Calculated properties

Within PET-OMAD-S+D3(BJ) (machine-learned potential), Al at the Zn position ($\mathrm{Al_{Zn}}$) (site 2 of 4) in Hg$_{2}$S$_{3}$Se$_{3}$Zn$_{4}$ (No. 1) (1 of 8 replaced) is found to have an energy of substitution of -0.1 eV.